Compound & Symmetry & Case & Theory & Remark & Result \\
\hline
NiSi(010) surface step SiClCH₃(ad) → SiCH₃(ad) + Cl(ad) (Ni/Si-terminated, cell edges b < a < c) & - & - & harmonic transition-state theory on r2SCAN+rVV10//rev-vdW-DF2 & the same calculation in rev-vdW-DF2 missed its lab check on barriers; the surface itself rearranges; the barrier may be too low, as DFT didn't follow the whole path & log₁₀ of the forward rate constant k_f (s⁻¹) at 200 °C 7.0; log₁₀ of the forward rate constant k_f (s⁻¹) at 300 °C 8.0; log₁₀ of the forward rate constant k_f (s⁻¹) at 400 °C 8.7; log10 k_b (s⁻¹ per site, unit coverages) at 300 °C 5.2 \\
gas-phase ligand exchange Ni(CH2CHCH2)Cp + Al(C2H5)3 → Ni(C2H5)Cp + Al(CH2CHCH2)(C2H5)2 & - & - & transition-state theory with Eckart tunneling on PBE0-D3(BJ)//ωB97X-D3(BJ) & not checked against measurements; spin-contaminated; another path may be far faster & log10 k at 100 °C (high-pressure limit, k in cm³ molecule⁻¹ s⁻¹) -27.0; log10 k at 200 °C (high-pressure limit, k in cm³ molecule⁻¹ s⁻¹) -24.7; log10 k at 300 °C (high-pressure limit, k in cm³ molecule⁻¹ s⁻¹) -23.1; log10 k at 400 °C (high-pressure limit, k in cm³ molecule⁻¹ s⁻¹) -21.9 \\
tantalum(IV) carbide (TaC) & Fm3̄m, no. 225 & Osᵢ & DFT-r2SCAN & - & Bader charge on Os 0.00 e; magnetic moment on the Os atom 0 Bohr magnetons; relaxation volume 26.6 Å³; shortest osmium-carbon distance 1.98 Å; shortest osmium-tantalum distance 2.24 Å \\
uncoated rutile-phase TiO₂(110) & - & ordered monolayer of the phosphonic acid C11H25O3P (R-PO(OH)2 → RPO3H* + H*, R = undecyl, H* on a surface anion) & r2SCAN+rVV10 on rev-vdW-DF2 geometries & not checked against measurements; sensitive to the slab's thickness; a small difference, which magnifies errors; at one density or more, not every molecule is bonded to the surface; at one density or more, protons moved, so the layer isn't quite the equation's product & incremental reaction energy per added molecule (3.49 → 5.23 nm⁻², negative if exothermic) -1.9 eV \\
zinc-blende boron monophosphide & - & Te_P, using elemental reference phases for the atomic chemical potentials & rev-vdW-DF2 with HSE06 band edges & not checked against measurements & formation energy ΔE_f with the Fermi level at the center of the bandgap 3.36 eV; q minimizing the formation energy E_f(q) at E_F = E_g/2 above the VBM 1 e \\
Ti2AlC & P63/mmc & In on Al's site & DFT-r2SCAN & - & Bader charge on In -1.07 e; magnetic moment on the In atom 0 Bohr magnetons; relaxation volume 4.7 Å³; shortest indium-titanium distance 2.91 Å; shortest indium-aluminum distance 3.11 Å \\
rhodium monosilicide (RhSi) & P2₁3, no. 198 & B20 structure, tension along [111], transverse stresses relaxed & RPBE & - & true stress at 13.8% elongation 16.3 GPa; true stress at 15% elongation 16.7 GPa; true stress at 17.5% elongation 17.3 GPa; true stress at 20% elongation 17.6 GPa; true stress at 22.5% elongation 17.7 GPa; true stress at 25% elongation 17.7 GPa \\
uncovered (0001) face of ruthenium & - & band of the bend of CH bonded to two C and Ru (the 5th highest in wavenumber of 6 such; 7 modes per cell) at the reacting site after the step RuCp2 → C10H9Ru* + H* (RuCp2 dissociates at a C-H bond of a ring), supercell cross-section 1.0 nm² & rev-vdW-DF2 & such values missed their lab check in r2SCAN+rVV10; the product may have lower forms & intensity-weighted average harmonic wavenumber 801 1/cm \\
amorphous In-Ga-Zn oxide (In:Ga:Zn = 3:2:1) & - & O atom (of a hydroxyl; neighbours In at 2.11 Å (which has 5 O), Ga at 2.15 Å (5 O), In at 2.33 Å (6 O); H at 0.982 Å; 0.98 Å from the defect) at interstitial H (charge -1; as a hydroxyl; nearest metals Ga at 2.4 Å, Ga at 2.5 Å, In at 2.6 Å, In at 2.9 Å and Ga at 3.3 Å) & HSE06 ΔSCF on r2SCAN geometries & a learned potential made the glass; metals trap two of the electrons, and in HSE06 such forms are almost never as stable as charge +1; without the cell's charged background, about 0.2 eV higher per unit of positive charge & O 1s core-level shift (CLS) from the mean O binding energy in the pristine film 1.47 eV \\
indium gallium zinc oxide (InGaZnO₄) & P2/m, no. 10 & V_Ga-W_In pair, ordered cation arrangement, at the In site with 6 O nearest neighbours, mean distance 2.19 Å, net magnetization 0 μB in charge state 0 and 1 μB in charge state -1, metastable structure in charge state 0 & DFT-r2SCAN & the same atoms are lower as another defect; one charge would lose its carrier to a band; such values missed their lab check & reorganisation energy λ for q = 0, starting at the q = -1 equilibrium geometry 0.97 eV; HR factor, q = 0, starting at the q = -1 geometry 40; effective phonon energy at charge 0, 0/-1 configuration coordinate 20 meV; effective phonon energy at charge -1, 0/-1 configuration coordinate 19 meV; PL band width W(0 K) for hole capture by the -1 state 0.39 eV \\
a single Co adatom on Mo(110) with Mn in a quarter of its top layer & - & - & DFT-PBEsol & not checked against measurements; the added element's arrangement is assumed & barrier for replacement of a surface-layer atom by the adatom (exchange process) 0.934 eV \\
tetragonal (P42/nmc) Hf0.5Zr0.5O2 with Er on 6.25% of the cation sites and compensating vacancies on 1.56% of the O sites & - & clamped to the polar phase's (001) plane at +2% biaxial strain, in its own lowest orientation, one quasi-random Hf15Zr15Er2O63 cell & HSE06 on r2SCAN+rVV10 geometries & not checked against measurements; the tetragonal cell is distorted, and is tetragonal only on average; 4f levels left out & top of the occupied states relative to that of the polar orthorhombic Pca2_1 film, anion-aligned -0.07 eV; conduction-band offset relative to the polar Pca21 film (anion-aligned) 0.68 eV \\
amorphous InGaZnO_x (In/Ga/Zn molar ratio 2/3/1) & - & Ga atom (bonded to 4 O; 3.72 Å from the defect) at an O vacancy holding one H (charge +1; as H on metal; the missing O was bonded to 2 Ga and 1 Zn; nearest metals Ga at 1.7 Å, Zn at 2.2 Å, Ga at 2.2 Å, Zn at 2.8 Å and Ga at 3.2 Å) & HSE06 on r2SCAN geometries & such values missed their lab check; a learned potential made the glass; includes a lasting rearrangement of the glass & ⁷¹Ga C_Q -16.8 MHz \\
o-hafnium(IV) oxide & Pca2₁, no. 29 & Ti_Hf-Si_Hf pair, charge -3, spin 3/2, about C1 symmetry, nucleus: Ti with 7 O at 2.19 to 2.40 Å, part of the defect and with the most spin & DFT-HSE06 & transition-metal guests' couplings missed their lab check; a state with opposed spins is lower; the ground state is unsure; much of the isotropic part may be the PAW potential's error; the electron may be partly the host's own; the orbital term is left out, and may be large & isotropic part of the ⁴⁷Ti hyperfine tensor 27.5 MHz \\
hafnium(IV) carbide (HfC) & Fm3̄m, no. 225 & Li in solid solution, rich limits from the elemental reference phases or the onset of spontaneous vacancy formation, neglecting secondary compound phases & DFT-r2SCAN & not checked against measurements & equilibrium interstitial diffusion activation energy Q in the Hf-rich limit, measured from its lowest-energy site 1.60 eV; equilibrium interstitial diffusion activation energy Q in the C-rich limit, measured from its lowest-energy site 1.60 eV \\
Sn adatom on a freestanding 1T-phase PtSe₂ monolayer & - & - & DFT-HSE06 & depends on the cell's size; a hybrid suits the metal reservoir poorly; not checked against measurements & neutral defect formation energy (α-tin reference) 1.28 eV \\
2H-moly disulfide & - & V_Mo-P_S pair, 2H polytype, at the measured lattice, charge -3, atom: S with 1 P at 2.08 Å and 2 Mo at 2.42 Å, 1.9 Å from the defect & DFT-r2SCAN & - & ground-state q_Bader(S) -0.65 e; change in S Bader charge relative to the perfect crystal -0.03 e \\
the gas-phase dissociative electron attachment e⁻ + CrO2Et2 → CrO2Et⁻ (rearranged) + C2H5 & - & - & ωB97M-V//ωB97X-D3(BJ) & not checked against measurements; unsure, as CCSD(T) disagrees; the double hybrid and the other functionals disagree & 0 K thermochemical limit for the reaction -0.74 eV \\
hydroxylated (0001) surface of wurtzite ZnO with 5.6 bridging OH groups per nm² & - & C atom (bonded to 3 H and C) of intact adsorbed EtSH, surface coverage 0.92 nm⁻² & r2SCAN ΔSCF on r2SCAN+rVV10 geometries & its lab check passed, but had no case like this; the slab has an unscreened polarization field; the slab's own field lowers the top's lines by roughly 0.2 eV against the substrate's; at best metastable, as a reacted form is lower; a bond of the surface opens & C 1s binding energy (referenced to the vacuum level of the adsorbate-free surface, calibrated to one measured line) 288.94 eV \\
gallium monoarsenide (GaAs) & F4̄3m, no. 216 & substitutional Sb on the As site at a perfect screw dislocation, Burgers vector 1/2⟨110⟩, line along ⟨110⟩, core structure: glide set, reconstructed with a double period, one defect per 16.0 Å of line & HSE06 on r2SCAN geometries & the same calculation in r2SCAN missed its lab check in Si & segregation energy to the dislocation for charge state 0, sign chosen so that positive means attraction 0.35 eV \\
W(110), with half a layer of O in threefold hollows (2×1) & - & adsorbed product of the step TiCl4 → TiCl3* + Cl*, coverage 0.88 per nm² & r2SCAN on r2SCAN+rVV10 geometries & the product may have lower forms & Φ (with adsorbate) 5.32 eV \\
2H-MoSe₂ (space group P63/mmc) doped with 2.0×10²¹ cm⁻³ oxygen occupying 6.25% of the selenium sites & - & bulk layered compound, periodic impurities in the neutral charge state, lattice vectors from r2SCAN+rVV10 before doping, SOC off & LAK on r2SCAN+rVV10 geometries & not checked against measurements & E_c(0.25 of K→H) − E_CBM in the undoped host 0.172 eV; shift on doping of the conduction valley located 0.25 of the way from K to H relative to the conduction band minimum -0.250 eV; K valley depth below the valence band maximum (undoped host) 0.313 eV; Δ(E_VBM − E_K) of the valence valley at K on doping 0.199 eV \\
Pt(111), with a quarter layer of O in fcc hollows (2×2) & - & surface Pt atom (bonded to 9 Pt, and to Ru of the adsorbate; 1.2 Å below the adsorbate-free surface's top heavy atom; one of 2 alike) beside the adsorbed product of the step RuCp2 → Ru(C5H5)* + C5H5*, coverage 0.94 per nm² & r2SCAN on r2SCAN+rVV10 geometries & the program warned about the relaxation's electronic state; the product may have lower forms & ground-state partial charge on Pt from Bader analysis -0.12 e; Bader charge on core-ionised Pt, counting the hole's positive charge -0.06 e \\
polar orthorhombic (Pca21) HfO2 with Ba on 6.25% of the cation sites and Nb on 12.5% of the cation sites & - & stress-free, one quasi-random Hf26Nb4Ba2O64 cell, uniform polarization reversal with oxygen crossing the cation planes, through Pbcm & DFT-r2SCAN & the same calculation in r2SCAN+rVV10 missed its lab check; real films switch at far lower fields & forward intrinsic coercive field (maximum-slope estimate from the switching path) 14.0 MV/cm; intrinsic E_c from the steepest slope of the path (backward) 17.0 MV/cm \\